c-Si, In-Fe pair (In_Si–Fe_i), charge 0, spin 3/2, about C2v symmetry, nucleus: Si with 4 Si at 2.35 to 2.36 Å, 5.95 Å from the atom with the most spin, mean of 2 alike; HSE (remark: the isotropic part lacks core polarization); isotropic ²⁹Si hyperfine coupling a -3.53 MHz; axial ²⁹Si hyperfine coupling b (A∥ = a + 2b) -0.39 MHz